DFT results

Q: What does scalar-relativistic CCSD(T) give for an isolated pair of neutral Be and Re atoms (lowest electronic state found, relative to the separate atoms) (remark: not checked against measurements; lacks spin-orbit coupling, which matters here)?
A: The E_int at R = 1.3 Å is 9.853 eV, the E_int at R = 1.4 Å is 6.337 eV, the E_int at R = 1.5 Å is 3.962 eV, the E_int at R = 1.6 Å is 2.382 eV, the E_int at R = 1.8 Å is 0.823 eV and the E_int at R = 2 Å is 0.239 eV.

Task: estimate the scalar-relativistic LDA result for an isolated pair of neutral Xe and Re atoms (lowest electronic state found, relative to the separate atoms) (remark: not checked against measurements; lacks spin-orbit coupling, which matters here).
Answer: E_int at R = 1.2 Å 137.5 eV, E_int at R = 1.3 Å 91.66 eV, E_int at R = 1.4 Å 60.90 eV, E_int at R = 1.5 Å 40.58 eV, E_int at R = 1.6 Å 26.91 eV and E_int at R = 1.8 Å 11.87 eV

Q: What does scalar-relativistic PBE0 give for an isolated pair of neutral Ag and Os atoms (lowest electronic state found, relative to the separate atoms) (remark: not checked against measurements; lacks spin-orbit coupling, which matters here)?
A: The E_int at R = 1.1 Å is 161.6 eV, the E_int at R = 1.2 Å is 102.8 eV, the E_int at R = 1.3 Å is 65.96 eV, the E_int at R = 1.4 Å is 42.44 eV, the E_int at R = 1.5 Å is 27.38 eV and the E_int at R = 1.6 Å is 17.74 eV.

Task: estimate the scalar-relativistic MP2 result for the aluminum–calcium neutral-atom pair in isolation (lowest-lying state found, measured from the free-atom dissociation limit) (remark: not checked against measurements).
Answer: E_int at R = 1.8 Å 5.758 eV, E_int at R = 2 Å 3.196 eV, E_int at R = 2.2 Å 1.611 eV, E_int at R = 2.4 Å 0.699 eV and E_int at R = 2.6 Å 0.308 eV

Task: estimate the scalar-relativistic LDA result for the sulfur–barium neutral-atom pair in isolation (lowest-lying state found, measured from the free-atom dissociation limit) (remark: not checked against measurements).
Answer: E_int at R = 0.25 Å 9202.8 eV, E_int at R = 0.3 Å 6094.1 eV, E_int at R = 0.35 Å 4101.2 eV, E_int at R = 0.4 Å 2870.1 eV, E_int at R = 0.45 Å 2083.8 eV and E_int at R = 0.5 Å 1560.3 eV

Q: What does scalar-relativistic ωB97M-V give for the scandium–mercury neutral-atom pair in isolation (lowest-lying state found, measured from the free-atom dissociation limit) (remark: not checked against measurements)?
A: The E_int at R = 1.3 Å is 50.77 eV, the E_int at R = 1.4 Å is 34.98 eV, the E_int at R = 1.5 Å is 24.51 eV, the E_int at R = 1.6 Å is 17.25 eV, the E_int at R = 1.8 Å is 8.650 eV and the E_int at R = 2 Å is 4.394 eV.

Task: estimate the scalar-relativistic MP2 result for an isolated pair of neutral Kr and Hf atoms (lowest electronic state found, relative to the separate atoms) (remark: not checked against measurements; lacks spin-orbit coupling, which matters here).
Answer: E_int at R = 1.8 Å 10.02 eV, E_int at R = 2 Å 4.837 eV, E_int at R = 2.2 Å 2.391 eV, E_int at R = 2.4 Å 1.250 eV, E_int at R = 2.6 Å 0.674 eV and E_int at R = 2.8 Å 0.395 eV

Task: estimate the scalar-relativistic PBE0 result for a pair of neutral V atoms in vacuum (lowest-lying state found, measured from the free-atom dissociation limit) (remark: not checked against measurements).
Answer: E_int at R = 1.1 Å 28.42 eV, E_int at R = 1.2 Å 14.91 eV, E_int at R = 1.3 Å 6.956 eV, E_int at R = 1.4 Å 2.510 eV, E_int at R = 1.5 Å 0.486 eV and E_int at R = 1.6 Å -0.294 eV

Q: What does scalar-relativistic ωB97M-V give for the sodium–arsenic neutral-atom pair in isolation (lowest-lying state found, measured from the free-atom dissociation limit) (remark: not checked against measurements)?
A: The E_int at R = 0.2 Å is 6959.5 eV, the E_int at R = 0.25 Å is 4421.0 eV, the E_int at R = 0.3 Å is 2898.1 eV, the E_int at R = 0.35 Å is 1966.0 eV, the E_int at R = 0.4 Å is 1375.0 eV and the E_int at R = 0.45 Å is 990.4 eV.

Task: estimate the scalar-relativistic LDA result for the scandium–silver neutral-atom pair in isolation (lowest-lying state found, measured from the free-atom dissociation limit) (remark: not checked against measurements).
Answer: E_int at R = 2 Å -0.554 eV, E_int at R = 2.2 Å -1.644 eV and E_int at R = 2.4 Å -2.076 eV

Q: What does scalar-relativistic MP2 give for the sulfur–vanadium neutral-atom pair in isolation (lowest-lying state found, measured from the free-atom dissociation limit) (remark: not checked against measurements; less sure, as one determinant describes the pair poorly)?
A: The E_int at R = 1.1 Å is 40.88 eV and the E_int at R = 1.2 Å is 25.43 eV.

Task: estimate the scalar-relativistic ωB97M-V result for the helium–arsenic neutral-atom pair in isolation (lowest-lying state found, measured from the free-atom dissociation limit) (remark: not checked against measurements).
Answer: E_int at R = 1.3 Å 4.300 eV, E_int at R = 1.4 Å 3.266 eV, E_int at R = 1.5 Å 2.621 eV, E_int at R = 1.6 Å 2.214 eV, E_int at R = 1.8 Å 1.776 eV and E_int at R = 2 Å 0.990 eV

Q: What does scalar-relativistic LDA give for an isolated pair of neutral K and Rb atoms (lowest electronic state found, relative to the separate atoms) (remark: not checked against measurements)?
A: The E_int at R = 2 Å is 4.662 eV, the E_int at R = 2.2 Å is 2.320 eV, the E_int at R = 2.4 Å is 1.111 eV, the E_int at R = 2.6 Å is 0.448 eV, the E_int at R = 2.8 Å is 0.045 eV and the E_int at R = 3 Å is -0.223 eV.

Q: What does scalar-relativistic MP2 give for the neon–cesium neutral-atom pair in isolation (lowest-lying state found, measured from the free-atom dissociation limit) (remark: not checked against measurements)?
A: The E_int at R = 3.25 Å is 0.066 eV.

Q: What does scalar-relativistic r2SCAN give for a pair of neutral W atoms in vacuum (lowest-lying state found, measured from the free-atom dissociation limit) (remark: not checked against measurements; lacks spin-orbit coupling, which matters here)?
A: The E_int at R = 1.1 Å is 155.8 eV, the E_int at R = 1.2 Å is 91.70 eV, the E_int at R = 1.3 Å is 52.72 eV, the E_int at R = 1.4 Å is 28.86 eV, the E_int at R = 1.5 Å is 14.39 eV and the E_int at R = 1.6 Å is 5.811 eV.

Task: estimate the scalar-relativistic Hartree-Fock result for the manganese–iron neutral-atom pair in isolation (lowest-lying state found, measured from the free-atom dissociation limit) (remark: not checked against measurements).
Answer: E_int at R = 1.8 Å 5.978 eV, E_int at R = 2 Å 3.615 eV and E_int at R = 2.2 Å 2.060 eV

Task: estimate the scalar-relativistic Hartree-Fock result for the chlorine–platinum neutral-atom pair in isolation (lowest-lying state found, measured from the free-atom dissociation limit) (remark: not checked against measurements).
Answer: E_int at R = 0.7 Å 606.7 eV, E_int at R = 0.8 Å 365.2 eV and E_int at R = 0.9 Å 221.5 eV

Task: estimate the scalar-relativistic MP2 result for the yttrium–lutetium neutral-atom pair in isolation (lowest-lying state found, measured from the free-atom dissociation limit) (remark: not checked against measurements).
Answer: E_int at R = 2 Å 2.020 eV, E_int at R = 2.2 Å 0.339 eV and E_int at R = 2.4 Å -0.100 eV

Q: What does scalar-relativistic CCSD(T) give for the scandium–technetium neutral-atom pair in isolation (lowest-lying state found, measured from the free-atom dissociation limit) (remark: not checked against measurements; less sure, as one determinant describes the pair poorly)?
A: The E_int at R = 1.8 Å is -1.137 eV.

Task: estimate the scalar-relativistic MP2 result for the molybdenum–lanthanum neutral-atom pair in isolation (lowest-lying state found, measured from the free-atom dissociation limit) (remark: not checked against measurements; less sure, as one determinant describes the pair poorly).
Answer: E_int at R = 0.9 Å 407.0 eV and E_int at R = 2.2 Å -1.974 eV

Task: estimate the scalar-relativistic PBE0 result for an isolated pair of neutral Li and Cs atoms (lowest electronic state found, relative to the separate atoms) (remark: not checked against measurements).
Answer: E_int at R = 0.1 Å 10931.6 eV, E_int at R = 0.125 Å 7568.3 eV, E_int at R = 0.15 Å 5540.8 eV, E_int at R = 0.2 Å 3282.3 eV, E_int at R = 0.25 Å 2078.7 eV and E_int at R = 0.3 Å 1381.5 eV

Task: estimate the scalar-relativistic r2SCAN result for the chromium–platinum neutral-atom pair in isolation (lowest-lying state found, measured from the free-atom dissociation limit) (remark: not checked against measurements; lacks spin-orbit coupling, which matters here).
Answer: E_int at R = 1 Å 144.2 eV, E_int at R = 1.1 Å 87.38 eV, E_int at R = 1.2 Å 53.00 eV, E_int at R = 1.3 Å 31.77 eV, E_int at R = 1.4 Å 18.64 eV and E_int at R = 1.5 Å 10.14 eV

Q: What does scalar-relativistic ωB97M-V give for the nitrogen–antimony neutral-atom pair in isolation (lowest-lying state found, measured from the free-atom dissociation limit) (remark: not checked against measurements)?
A: The E_int at R = 1 Å is 63.36 eV, the E_int at R = 1.1 Å is 38.26 eV, the E_int at R = 1.2 Å is 21.54 eV, the E_int at R = 1.3 Å is 10.75 eV, the E_int at R = 1.4 Å is 4.066 eV and the E_int at R = 1.5 Å is 0.124 eV.

Q: What does scalar-relativistic ωB97M-V give for an isolated pair of neutral Li and Zr atoms (lowest electronic state found, relative to the separate atoms) (remark: not checked against measurements)?
A: The E_int at R = 0.1 Å is 8293.5 eV, the E_int at R = 0.125 Å is 5736.6 eV, the E_int at R = 0.15 Å is 4150.4 eV, the E_int at R = 0.2 Å is 2406.9 eV, the E_int at R = 0.25 Å is 1554.4 eV and the E_int at R = 0.3 Å is 1076.8 eV.